DFT results

| compound | space group | method | shortest P–O bond length [angstrom] | shortest In–O bond length [angstrom] | shortest Cs–O bond length [angstrom] |
|---|---|---|---|---|---|
| cesium indium pyrophosphate | P2₁/c | r2SCAN | 1.50 | 2.12 | 3.01 |